Simulation summary

crystal; space group; functional; DOS within ~0.4 eV of E_F [states/eV per atom]; VRH shear modulus G [GPa]; VRH Young's modulus [GPa]; elastic stiffness constant C11 [GPa]; elastic stiffness constant C12 [GPa]; elastic stiffness constant C44 [GPa]
L12 SnNi3; Pm-3m; DFT (PBEsol); 0.849; 88.44; 229.5; 274.8; 146.1; 109.4